Simulation summary

TlH2PO4 [P21/c], (100) surface, ending in half a plane of H over O / DFT (r2SCAN) / computed surface bandgap Eg 4.43 eV